Simulation summary

OFR2 gives A15 Nb3Sb (at 8 GPa) (remark: doubtful) an electronic DOS in a window of about ±0.2 eV centered on the Fermi energy of 0.551 states/eV per atom.
PET-OMAD-S (machine-learned potential) gives GaZnLa (P4/nmm, #129) a bulk modulus B_0 of 63 GPa.
PBEsol predicts that BaCaNi2Si2 (P4mm) has a frequency of the lowest Γ-point optical mode (negative values denote imaginary frequencies) of 86.10 cm-1, a basal-plane resistivity due to electron-phonon scattering at 300 K of 27.10 μΩ-cm, a c-axis resistivity due to electron-phonon scattering at 300 K of 61.63 μΩ-cm, an electron-phonon mass enhancement parameter λ of 0.418 and a mean free path of electrons at 300 K of 4.837 nm.
r2SCAN predicts that Sr2RbO6At (R-3, #148) has a ΔH_f of -1.8 eV atom⁻¹.
r2SCAN+D3(BJ) predicts that LiZrSe2 (P-3m1) has a calculated bandgap energy of 0.0 eV.
vdW-DF2 predicts that gamma′-trinickel aluminide (-1% uniaxial strain along [001]) (remark: without LO-TO splitting) has a maximum zone-center phonon frequency (no LO-TO splitting) of 289 cm-1.
PBEsol predicts that CdMgSSe (Pmc2_1, #26) has a cell volume per atom of 25 Å³ per atom.
HSE06 gives Mo4ZrTi (F-43m, #216) a cell volume per atom of 17 Å³ per atom.
HISS predicts that Ga2MnV (F-43m, #216) (remark: doubtful: a missing or small moment may come from starting with too little spin, or none; without LO-TO splitting) has a maximum zone-center phonon frequency (no LO-TO splitting) of 251 cm-1.
HSE06+D3(BJ) predicts that ZnN2F2 (C2/m, #12) (at 1 GPa) (remark: doubtful) has a calculated smallest direct gap of 7.432 eV.
PBEsol gives CsAcSe2 (P63/mmc) a static dielectric constant of 12.
HSE06 gives Ag2MgSiS4 (I-42m, #121) (on the lattice of MgAg2GeS4) a calculated bandgap energy of 2.5 eV.
PBEsol predicts that KGaS2 (potassium thiogallate) (C2/c, #15) has a ΔH_f of -1.0 eV atom⁻¹.
HSE06 predicts that TaTiS3Se (P3m1, #156) (on the lattice of HfTaS3Se) has an electronic DOS in a window of about ±0.2 eV centered on the Fermi energy of 0.347 states/eV per atom.
PBEsol predicts that In4Ni3Co (Im-3m, #229) (remark: without LO-TO splitting) has a maximum zone-center phonon frequency (no LO-TO splitting) of 213 cm-1.
GW (G0W0 from PBEsol) predicts that GaPtZrLi (F-43m, #216) has a calculated bandgap energy of 1.7 eV.
r2SCAN+SOC predicts that TaNb3C4 (Pm-3m) has an electronic DOS in a window of about ±0.2 eV centered on the Fermi energy of 0.348 states/eV per atom.
r2SCAN predicts that CdCu2SiO4 (C2/m, #12) has a cell volume per atom of 12 Å³ per atom.
r2SCAN+SOC predicts that MAX-phase InZr2N has an electronic DOS in a window of about ±0.2 eV centered on the Fermi energy of 0.403 states/eV per atom.
r2SCAN gives AuNb2C (R-3m, #166) (+1.5% biaxial strain in the (10-10) plane, other dimensions held) an electronic DOS in a window of about ±0.2 eV centered on the Fermi energy of 0.502 states/eV per atom, a mean Fermi velocity ⟨v_F⟩ of 4.787 10⁵ m/s, a strain energy E_s of 9.455 meV atom⁻¹ and an average of the two in-plane principal stresses (tension taken as positive) of 6.521 GPa.
r2SCAN+rVV10 gives Sn3TeSe5 (R3, #146) (-0.75% biaxial strain in the (0001) plane) a frequency of the lowest Γ-point optical mode (negative values denote imaginary frequencies) of 58.32 cm-1.
HSE06 predicts that ScNbO4 (scandium niobate) (Cmc2_1, #36) (+0.8% biaxial strain in the (001) plane) has a frequency of the lowest Γ-point optical mode (negative values denote imaginary frequencies) of 43.45 cm-1.
r2SCAN+D3(BJ)+SOC predicts that Ba5SrS2Se4 (C2/m) has a ΔH_f of -2.4 eV atom⁻¹.
r2SCAN predicts that MoMgN2 (P6_3/mmc, #194) (+1% uniaxial strain along [0001]) (remark: without LO-TO splitting) has a maximum zone-center phonon frequency (no LO-TO splitting) of 784 cm-1.
PET-OMat-S (machine-learned potential) predicts that L12 AgPt3 (Pm-3m, #221) (-1.6% uniaxial strain along [001]) has a strain energy E_s of 1.142 meV atom⁻¹ and a uniaxial stress σ (positive in tension) of -1.392 GPa.
HSE06+D3 predicts that MoCl6 (P-31m, #162) (at 0.5 GPa) (remark: without LO-TO splitting) has a maximum zone-center phonon frequency (no LO-TO splitting) of 403 cm-1.
r2SCAN+D3(BJ) predicts that Ba2WO5 (Pnma) (+1.2% uniaxial strain along [100]) has a mean high-frequency relative permittivity of 4.200 and an isotropically averaged refractive index n(λ → ∞) of 2.050.
PBEsol gives Zn2BeMgS4 (P3m1, #156) a frequency of the lowest Γ-point optical mode (negative values denote imaginary frequencies) of 56.26 cm-1.
optPBE-vdW gives GaCl2I (C2/m) (at 1.5 GPa) (remark: without LO-TO splitting) a maximum zone-center phonon frequency (no LO-TO splitting) of 391 cm-1.
PBEsol+DMFT gives VH (vanadium monohydride) (Cccm, #66) a highest long-lived on-site d-electron moment in the paramagnetic (PM) phase of 0.115 Bohr magnetons, a maximum instantaneous local moment of a d shell of 1.821 Bohr magnetons and a m*/m_band of 1.264.
revTPSS predicts that RhTi2 (I4/mmm, #139) (-3% uniaxial strain along [001], other dimensions held) has an electronic DOS in a window of about ±0.2 eV centered on the Fermi energy of 0.457 states/eV per atom, a mean Fermi velocity ⟨v_F⟩ of 4.183 10⁵ m/s, a strain energy E_s of 14.49 meV atom⁻¹ and a uniaxial stress σ (positive in tension) of -8.667 GPa.
r2SCAN gives Sc4CaSrO8 (F-43m, #216) a ΔH_f of -3.6 eV atom⁻¹.